First-principles data

Q: What does r²SCAN ΔSCF on r²SCAN+rVV10 geometries give for a Si atom (in H2ISi; bonded to 2 H and I, and to Ti of the surface) of the adsorbed product of the step SiH2I2 → SiH2I* + I* on TiN(100) (clean surface) (areal coverage of 0.86 per square nanometer) (remark: its lab check passed, but had no case like this; the program warned about the relaxation's electronic state; the product may have lower forms)?
A: The Si 2p3/2 binding energy (referenced to the Fermi level, calibrated to one measured line) is 100.17 eV.

Q: What does rev-vdW-DF2 give for NH(a) + O(a) → OH(a) + N(a) on Rh(100)?
A: The N-H bond length in the transition state (breaking bond) is 1.20 Å, the H–O distance in the transition state, forming bond is 1.30 Å, the ν_imag of the transition state (magnitude, slab frozen) is 1086 cm⁻¹, the net charge on the adsorbate at the saddle point (Bader partitioning) is -1.06 e and the zero-point energy correction to the forward activation energy is -0.09 eV.

Q: What does rev-vdW-DF2 give for Al(C2H5)2Cl adsorbed on Al-terminated D023-ZrAl3(110) (remark: some starts fell apart, so it may be short-lived)?
A: The adsorbate Al–Cl bond length is 2.44 Å.

Q: What does LAK on r²SCAN geometries give for an O atom (bonded to 2 In and 2 Zn; 2.65 Å from the defect) at two interstitial H from a split H2 (charge 0; as one H on metal and a hydroxyl; the metals nearest to either H are In at 1.8 Å, Zn at 2.3 Å, Zn at 2.4 Å, In at 2.8 Å and In at 2.8 Å) in amorphous In-Zn oxide (In:Zn = 5:1) (remark: such values missed their lab check; a learned potential made the glass)?
A: The ¹⁷O quadrupolar coupling constant C_Q is -1.64 MHz.